Calculated properties

| crystal | case | functional | remark | binding energy of occupied level 8 counted down from the HOMO, degenerate levels counted once [eV] | binding energy of occupied level 9 counted down from the HOMO, degenerate levels counted once [eV] | binding energy of occupied level 10 counted down from the HOMO, degenerate levels counted once [eV] |
|---|---|---|---|---|---|---|
| gaseous GeCl3Br | name: bromotrichlorogermane | G0W0@ωB97X-D3(BJ)//ωB97X-D3(BJ) | not checked against measurements | 25.0 | 25.6 | 26.9 |